Simulation summary

Formula; Symmetry; System; Functional; Remark; Result
Co-Pd compound CoPd2; I4/mmm; -; HSE; -; magnetic moment 0.9 μB/atom
GeC; R3m; on the lattice of SiC; GGA-PBEsol; -; lowest optical phonon at the zone centre (negative if imaginary) 21.50 cm⁻¹
InAlS3; P63/mmc; -; PET-MAD-S 1.6 (machine-learned potential); -; "shear modulus (Hill average) 32.35 GPa; Young's modulus (Hill average) 86.20 GPa; elastic constant C11 122.7 GPa; elastic constant C12 86.72 GPa; elastic constant C13 46.94 GPa; elastic constant C33 163.8 GPa"
Y3GeS2; C2/c; -; MACE-MPA-0 (machine-learned potential); -; "shear modulus (Hill average) 51.97 GPa; Young's modulus (Hill average) 127.1 GPa; Poisson's ratio (Hill average) 0.223; longitudinal speed of sound in a polycrystal 5.445 km/s; transverse speed of sound in a polycrystal 3.253 km/s; elastic Debye temperature 378.3 K"
ScTiPd6; P4/mmm; +2% biaxial strain in the (001) plane; r²SCAN; -; "lattice constant a 4.017 Å; lattice constant c 7.687 Å; density 9.793 g/cm³; mean distance to the nearest neighbour 2.757 Å; shortest distance from Ti to its first shell of neighbours 2.734 Å; longest distance from Ti to its first shell of neighbours 2.840 Å"
HgSrGeSe4; Ama2; at 3 GPa; r2SCAN+D3(BJ); -; hole mass (harmonic mean over directions) 0.519 m_e
Ga3Al3S6TeSe2; Cm; +3% biaxial strain in the (001) plane, other dimensions held; LDA; -; computed band gap 0.4 eV
cesium rubidium manganese oxide CsRb2MnO4; I-42m; at 1 GPa; HSE; -; volume 21 Å³/atom
In4GaP4Bi; R3m; -3% biaxial strain in the (0001) plane; r²SCAN; -; "density of states within about 0.2 eV of the Fermi level 0.177 states/eV per atom; energy relative to the unstrained cell 17.35 meV/atom; mean in-plane stress, positive in tension -3.368 GPa"
Al8Ga4AuPtLa2; I4/mmm; -; PET-OMat-S (machine-learned potential); -; formation energy -0.6 eV/atom
ordered Mn3Si1.5Ge0.5; R3m; at 6 GPa; MACE-MPA-0 (machine-learned potential); -; volume 12 Å³/atom
Nb2MoIr3Co6; Pmmm; -; GGA-PBEsol; -; volume 13 Å³/atom
Ta2Zn; Fmmm; +2% uniaxial strain along [010]; r²SCAN; -; "longest distance from Ta to its first shell of neighbours 3.511 Å; mean transverse strain -0.595 %"
Ta5WCr4; P4/mmm; at 3 GPa; PET-OMat-S (machine-learned potential); -; volume 15 Å³/atom
TaZr5SiC3; P3m1; -; GGA-PBEsol; -; volume 16 Å³/atom
Sn2YLaSb2O12; P31m; +1.5% biaxial strain in the (0001) plane; r²SCAN; doubtful; hole mass (harmonic mean over directions) 3.084 m_e
Zr-Mn-Zn compound ZrMn2Zn3; P4/mmm; -3% biaxial strain in the (001) plane, other dimensions held; N12; -; "density of states within about 0.4 eV of the Fermi level 0.788 states/eV per atom; largest spin moment on one atom 2.844 μB"
Pb5SSeTe3; R3m; -; GGA-PBEsol; -; formation energy -0.2 eV/atom
Au-In-Bi compound Au3InBi; P3m1; +2% biaxial strain in the (0001) plane; PET-OMat-S (machine-learned potential); -; volume 24 Å³/atom
Mo-Ru compound Mo2Ru5; R-3m; -; r²SCAN; -; "lattice constant a 2.712 Å; lattice constant c 46.67 Å; density 11.68 g/cm³; mean distance to the nearest neighbour 2.693 Å"
GaB3N4; Imm2; at 4 GPa; r2SCAN+D3(BJ); -; electron effective mass 0.47 m_e
Cr-Co compound CrCo3; I4/mmm; +1% biaxial strain in the (001) plane; mBEEF; doubtful; magnetic moment 0.5 μB/atom
Y2Al3; Cmcm; -; GGA-PBEsol; -; elastic Debye temperature 428.6 K
Pt-Fe-Ir compound Pt6FeIr; P-3m1; on the lattice of Rh6FeIr; PBEsol+DMFT; -; "largest lasting moment of a d shell in the paramagnet 2.808 μB; largest instantaneous moment of a d shell 2.970 μB"
C2H6N10S2; P-1; +0.5% biaxial strain in the (001) plane; PBE0-1/3; -; computed smallest direct gap 4.799 eV
Mn-Co-Al compound Mn3Co4Al; Cmmm; Cmmm order with 33% unlike pairs; GGA-PBEsol; -; magnetic moment 1.5 μB/atom
CsCdCoH6; P312; -; rSCAN; doubtful; electron effective mass 1.26 m_e
CsGeO6Br; P312; -; HSE; -; computed smallest direct gap 3.862 eV
Pd-Ni-Ag compound PdNi4Ag; F-43m; -; GGA-PBEsol; -; formation energy 0.1 eV/atom
barium strontium rhodium germanide BaSrRhGe; R3m; -; PET-OMat-S (machine-learned potential); without LO-TO splitting; highest zone-center phonon 200 cm-1
C10H10Br6IN2P; C2/m; -; LDA; doubtful: it includes the strain energy of another functional's geometry; formation energy -0.2 eV/atom
cadmium zinc sulfide CdZn6S7; R3m; -; r²SCAN; -; "lattice constant a 3.849 Å; lattice constant c 66.51 Å; density 4.257 g/cm³; mean distance to the nearest neighbour 2.341 Å"